In₄BP₅ (No. 119); GFN1-xTB (tight binding) (remark: without LO-TO splitting); maximum zone-center phonon frequency (no LO-TO splitting) 563 cm-1
UReB₃ (No. 194); MACE-MPA-0 (machine-learned potential) (remark: without LO-TO splitting); maximum zone-center phonon frequency (no LO-TO splitting) 868 cm-1
Pt5TiGe3 (Amm2); PET-OMat-S (machine-learned potential) (remark: without LO-TO splitting); maximum zone-center phonon frequency (no LO-TO splitting) 240 cm-1
MnRu₃Al₂ (No. 123); DFT-PBEsol (remark: not the ground state; without LO-TO splitting); maximum zone-center phonon frequency (no LO-TO splitting) 346 cm-1
SrAlBi₂ (No. 123); DFT (LDA) (remark: without LO-TO splitting); maximum zone-center phonon frequency (no LO-TO splitting) 159 cm-1
Sc3Sn2N4 (R-3m); DFT-PBEsol (remark: without LO-TO splitting); maximum zone-center phonon frequency (no LO-TO splitting) 687 cm-1
CoAsO₄ (No. 12); rev-vdW-DF2 (remark: without LO-TO splitting); maximum zone-center phonon frequency (no LO-TO splitting) 650 cm-1
MgFePd₆ (No. 123); EAM (force field) (remark: without LO-TO splitting); maximum zone-center phonon frequency (no LO-TO splitting) 350 cm-1